Simulation summary

DFT-HSE06 gives VNb$_{4}$C$_{5}$ [C2/m] a density of states within about 0.4 eV of the Fermi level of 0.303 states/eV per atom.
rev-vdW-DF2 gives VMoO$_{5}$ (vanadyl molybdate) [Cm] a density of states within about 0.4 eV of the Fermi level of 0.257 states/eV per atom.
DFT-PBEsol predicts that the neutral point defect Hf$_{\mathrm{Nb}}$ (next to 4 C and 2 N) in Nb$_{2}$Hf$_{4}$C$_{3}$N$_{3}$ [P2/m] (24-atom supercell) has a density of states within about 0.4 eV of the Fermi level of 0.284 states/eV per atom.
DFT-PBEsol predicts that the neutral point defect O$_{\mathrm{i}}$ in Rh$_{3}$ZrGe$_{2}$ [P6$_{3}$/mmc] (36-atom supercell) has a density of states within about 0.4 eV of the Fermi level of 0.363 states/eV per atom.
HISS gives the neutral point defect V$_{\mathrm{Ga}}$ in GaCoMo [I4mm] (27-atom supercell) a density of states within about 0.4 eV of the Fermi level of 0.297 states/eV per atom, a spin polarisation near the Fermi level of -23.51 % and a largest spin moment on one atom of 1.859 μB.
DFT-PBEsol predicts that PtPd9Sn2 [P4/mmm] has a density of states within about 0.4 eV of the Fermi level of 0.910 states/eV per atom.
DFT-PBEsol predicts that the point defect Si$_{\mathrm{Al}}$ in AlPd$_{2}$ [Pnma] (site fraction 1/8) has a density of states within about 0.4 eV of the Fermi level of 0.350 states/eV per atom.
BEEF-vdW predicts that the neutral point defect V$_{\mathrm{Ru}}$ (site 3 of 3) in GaRu$_{5}$Zr$_{4}$ [P4/mmm] (40-atom supercell) has a density of states within about 0.4 eV of the Fermi level of 0.344 states/eV per atom.
DFT-HSE06 gives a neutral W-on-Ta antisite (site 1 of 3) in Ta3NbW2Ru2 [Pmm2] (32-atom cell) a density of states within about 0.4 eV of the Fermi level of 0.327 states/eV per atom.
DFT-r2SCAN gives Ni$_{4}$PdPt$_{4}$Fe$_{3}$ [Pm] a density of states within about 0.4 eV of the Fermi level of 0.659 states/eV per atom, a spin polarisation near the Fermi level of -54.43 % and a largest spin moment on one atom of 3.373 μB.
BLYP predicts that A15 AuNb$_{3}$ has a density of states within about 0.4 eV of the Fermi level of 1.258 states/eV per atom.
DFT-PBEsol gives the point defect Ga$_{\mathrm{B}}$ (9-fold site) in Pd$_{5}$Ba$_{2}$B$_{4}$ [C2/m] (site fraction 1/12) a density of states within about 0.4 eV of the Fermi level of 0.320 states/eV per atom.
DFT (LDA) predicts that Al$_{6}$Ni$_{5}$Pt [Pmmm] has a density of states within about 0.4 eV of the Fermi level of 0.419 states/eV per atom.
DFT-PBEsol gives the neutral point defect V$_{\mathrm{Pt}}$ (next to 4 Pd, 6 Pt and 2 Zn) in ZnPd$_{2}$Pt$_{5}$ [C2/m] (32-atom supercell) a density of states within about 0.4 eV of the Fermi level of 1.031 states/eV per atom.
DFT-r2SCAN gives the neutral point defect O$_{\mathrm{i}}$ in Sn$_{3}$Y$_{10}$As$_{3}$ [P$\bar{6}$2m] (32-atom supercell) a density of states within about 0.4 eV of the Fermi level of 0.631 states/eV per atom.
DFT-r2SCAN predicts that NbVNi [Amm2] has a density of states within about 0.4 eV of the Fermi level of 1.075 states/eV per atom.
BEEF-vdW gives Au6Zn8Sn [R-3] a density of states within about 0.4 eV of the Fermi level of 0.258 states/eV per atom.
DFT-HSE06 gives MgBa$_{3}$O [Pm$\bar{3}$m] a density of states within about 0.4 eV of the Fermi level of 0.750 states/eV per atom.
r2SCAN-L gives the neutral point defect Zr$_{\mathrm{Ga}}$ in GaZr$_{4}$C$_{2}$ [Cmcm] (42-atom supercell) a density of states within about 0.4 eV of the Fermi level of 0.500 states/eV per atom.
TASK predicts that the point defect Zr$_{\mathrm{Ca}}$ in In$_{3}$RhCa$_{2}$ [R$\bar{3}$m] (site fraction 1/8) has a density of states within about 0.4 eV of the Fermi level of 0.459 states/eV per atom.
DFT-HSE06 gives Ga$_{2}$AgSe$_{4}$ [I$\bar{4}$] (remark: doubtful: it relaxed to a cell whose proportions differ from the given one's by over 8%) a density of states within about 0.4 eV of the Fermi level of 0.504 states/eV per atom.
DFT-HSE06 gives NiCrSrP$_{2}$ [I$\bar{4}$m2] a density of states within about 0.4 eV of the Fermi level of 0.415 states/eV per atom.
SOGGA11 predicts that the point defect Ag$_{\mathrm{Rh}}$ in RhTaSi [Pnma] (Ag doping level: 12.5%) has a density of states within about 0.4 eV of the Fermi level of 0.398 states/eV per atom.
DFT-PBEsol gives LaZrSi [P4/nmm] a density of states within about 0.4 eV of the Fermi level of 1.167 states/eV per atom.
HISS gives the point defect Cd$_{\mathrm{Ag}}$ (next to 8 Ca) in Ag$_{5}$IrCa$_{6}$ [C2/m] (site fraction 1/15) a density of states within about 0.4 eV of the Fermi level of 0.474 states/eV per atom.
DFT-HSE06 gives the point defect Ge$_{\mathrm{Sb}}$ in Ni$_{6}$SiSb [P4/mmm] (site fraction 1/4) a density of states within about 0.4 eV of the Fermi level of 0.311 states/eV per atom.
DFT-PBEsol gives the point defect Hg$_{\mathrm{In}}$ (site 2 of 3) in SnIn$_{3}$Cu$_{4}$ [Pmm2] (site fraction 1/12) a density of states within about 0.4 eV of the Fermi level of 0.310 states/eV per atom.
DFT-r2SCAN predicts that a neutral W vacancy (site 2 of 6) in HfTiW14 [Cmmm] (32-atom cell) has a density of states within about 0.4 eV of the Fermi level of 0.580 states/eV per atom.
DFT-HSE06 gives the neutral point defect V$_{\mathrm{Se}}$ in shandite-type Sn$_{2}$Co$_{3}$Se$_{2}$ (28-atom supercell) a density of states within about 0.4 eV of the Fermi level of 0.153 states/eV per atom, a spin polarisation near the Fermi level of 29.91 %, a net spin moment of the cell of 16 μB and a largest spin moment on one atom of 1.962 μB.
DFT-r2SCAN gives the neutral point defect Ga$_{\mathrm{Mg}}$ (12-fold site) in GaCuMg$_{4}$ [C2/c] (24-atom supercell) a density of states within about 0.4 eV of the Fermi level of 0.337 states/eV per atom.
DFT-HSE06 predicts that the point defect Sb$_{\mathrm{Si}}$ (next to 1 Mo, 5 Si and 4 W) in Mo$_{2}$W$_{2}$TaSi$_{10}$ [I4/mmm] (Sb doping level: 5%) has a density of states within about 0.4 eV of the Fermi level of 0.116 states/eV per atom.
DFT-r2SCAN predicts that the point defect As$_{\mathrm{Al}}$ (3-fold site) in D011 nickel trialuminide (site fraction 1/24) has a density of states within about 0.4 eV of the Fermi level of 0.265 states/eV per atom.